First-principles data

compound & space group & case & functional & reduction limit against Al [V] & capacity for Al of the first step of reduction [mAh/g] \\
\hline
BaTaO$_{3}$ & Pm$\bar{3}$m, No. 221 & metal: Al & r2SCAN meta-GGA & 0.39 & 110 \\